Calculated properties

MoPt (P-6m2) | DFT-PBEsol (remark: without LO-TO splitting) | highest optical phonon frequency at Γ: 218 cm⁻¹